Task: estimate the r²SCAN+rVV10 result for NaScSnO4 in Pmc2_1, No. 26.
Answer: shear modulus 73 GPa and Young's modulus 185 GPa

Q: What does r²SCAN+rVV10 give for MgCd3S4 in P-43m, No. 215?
A: The shear modulus is 17 GPa and the Young's modulus is 47 GPa.